Formula  Space group  Theory  Formation energy [eV/atom]
OsAsP  P2/m  SevenNet-l3i5 (machine-learned potential)  -0.34